Simulation summary

## Dy2TeO6 [P321]
r2SCAN results
ΔHf: -2.80 eV atom⁻¹

## Rh3Pt-covered ruthenium (0001) strained by −2% and held at 320 °C under 10000 Pa
RPBE results
remark: counted from water less hydrogen
ΔE(O*): 0.83 eV

## W5Ga2C4 [P-6m2]
r2SCAN results
average volume per atom: 12.1 Å³ per atom

## TiN electrode on a dielectric bilayer of 1.8 nm HfO2 and 0.5 nm SiO2 with 1 lanthanum, 3 nitrogen and 4 tungsten atoms in the capping, oxygen and contact planes respectively
VASP (PBE) results
VT: -0.399 V
base-10 logarithm of the gate leakage current density: 0.0962 A/cm²
sheet carrier concentration in the channel: 21.8 10¹²/cm²
effective workfunction: 3.80 eV

## tetragonal Zn4SiTe6 [P-42_1m, #113]
r2SCAN+rVV10 results
average volume per atom: 29.1 Å³ per atom

## Si, doped with 10^16 cm⁻³ Zn and 10^18.1 cm⁻³ Sn, grown at 850 °C with 10^−3.5 bar of hydrogen
VASP (PBEsol with hybrid band edges) results
log10 of the hole concentration in cm⁻³: 15.75
acceptor energy level: 0.112 eV
log10 concentration at the solubility limit (at./cm³): 15.14
supersaturation in energy terms: 0.171 eV

## monoclinic InSr2N [Pm, #6]
r2SCAN+rVV10 results
net magnetic moment μ: 0.06 μ_B/atom

## NV⁻ in 3C-SiC with back Sn, 1.9% ¹³C and 2.7% ²⁹Si
VASP (PBE) and PyCCE results
isotropic ¹³C hyperfine coupling constant A_iso at C1: 60.1 MHz
number of nuclear memory qubits per defect: 0.397
spin dephasing time T2*: 2.22 µs
T2,echo: 1.57 ms

## Si: silicon with 1 Al and 1 F added, in charge state +1, structure 7fee18
Our DFT code (PBEsol) results
energy difference ΔE with respect to the starting configuration: -0.19 eV

## Cu: the Cu(111) surface with 1 Cl, 2 Cu and 1 S added, structure c39717
Our DFT code (PBEsol) results
energy difference ΔE with respect to the starting configuration: -0.19 eV

## orthorhombic PdLa2O2Se2 [Immm, #71]
optB86b-vdW results
density: 6.66 g/cm^3

## Al-doped 4H-SiC (N_Al = 10^17.9 cm⁻³, T_growth = 1475 °C, anion share = 0)
VASP (PBEsol with hybrid band edges) results
log10 of the hole concentration in cm⁻³: 15.81
decimal logarithm of the compensation charge density in cm⁻³: 14.36
supersaturation in energy terms: -0.502 eV

## tetragonal Mo2LaSi2C [P4/mmm, #123]
r2SCAN results
ΔHf: -0.51 eV atom⁻¹

## monoclinic CdI2O6 [C2/c, #15]
r2SCAN+rVV10 results
ΔHf: -0.62 eV atom⁻¹

## Zn MOF-74 with Ni on 3 of six sites and F on its rings
Our DFT code (PBE-D4) results
binding energy of PH3: 98.8 kJ/mol
density: 1.36 g/cm^3
Di: 11.2 Å
Df: 9.7 Å

## H in the W matrix with 10 ppm Ti solute at a temperature of 295 °C
PBE with harmonic transition-state theory and trapping results
log10(D_app [m²/s]): -8.456
log10 of the permeability in mol m⁻¹ s⁻¹ Pa^(−1/2): -17.60

## lanarkite-type Pb2O5Se
r2SCAN results
average volume per atom: 16.6 Å³ per atom

## Re2RuOs2 [P63/mmc]
r2SCAN results
average volume per atom: 14.2 Å³ per atom

## 1200 °C-grown Si with 10^17.25/cm³ Ga doping
Our DFT code (r2SCAN) results
log10 of the hole concentration in cm⁻³: 17.21

## HfO2: polar orthorhombic HfO2 with 5 H added, in charge state +1, structure d65b38
r2SCAN results
energy difference ΔE with respect to the starting configuration: -0.72 eV

## NASICON-type Na3Sc2P3O12 [C2/c, #15]
PBE0 results
bandgap calculated with the PBE0 hybrid functional: 7.61 eV

## 2H-InCuO2 [P6_3/mmc, #194], (10-10) surface plane, against: TiO2
r2SCAN+rVV10 results
ionization potential (semilocal DFT): 5.18 eV
depth of the conduction band minimum below the vacuum level in semilocal DFT: 4.50 eV

## cubic PdMoHf2 [Fm-3m, #225]
r2SCAN+rVV10 results
net magnetic moment μ: 0.00 μ_B/atom

## orthorhombic SnTlI3 [Cmcm, #63]
r2SCAN+rVV10 results
ΔHf: -0.61 eV atom⁻¹